Task: estimate the r2SCAN-D4//ωB97X-D3(BJ) result for the gas-phase dissociative ionization e⁻ + TeMe → Te + CH3⁺ + 2 e⁻ (remark: not checked against measurements).
Answer: thermochemical reaction threshold ΔE(0 K) 12.29 eV

Q: What does r2SCAN+rVV10 give for the reconstructed clean β-Ga₂O₃(010) surface after replacement of 7.3 O atoms per nm² with 2 Cl each (1.37 nm² cell) (remark: a rebuilt layer, which a real surface needn't reach; from a provisional projection)?
A: The ⟨ICOHP⟩ of intact Ga–O back bonds, before modification, surface Ga sites taking up 1 added Cl is -4.85 eV and the post-modification mean ICOHP of surviving back bonds to O at surface Ga bonded to 1 added Cl is -5.18 eV.

Q: What does ωB97M-V/SMD//B3LYP-D4 with no outer waters give for the aqueous [MoF(H₂O)₅]²⁺ ion (octahedral, quartet)?
A: The E_HOMO is -9.026 eV, the LUMO energy level (E_LUMO, potentially a diffuse state) is 0.308 eV, the solvation energy from a continuum solvent model is -1011.8 kJ/mol and the total dipole moment (COM origin) is 13.15 D.

Q: What does DD-RSH-CAM give for Zn_Al in Al7 Ga1 N8 in Cm, monoclinic (an ordered alloy, on the 2a site with 4 N neighbours at a mean 1.90 Å) (remark: a lower state may be missing; this method missed its lab check on levels)?
A: The ZPL (e⁻ capture at q = 0) is 4.58 eV, the lattice relaxation energy for electron capture by the 0 charge state is 0.85 eV, the mean phonon energy E_ph for capture of an electron by the 0 charge state is 70 meV, the S (Huang–Rhys, lower bound) for e⁻ capture at q = 0 is 12.1, the classical activation energy for non-radiative electron capture by a centre of charge 0 is 4.11 eV and the peak photon energy emitted if electron capture by the 0 charge state is radiative is 3.74 eV.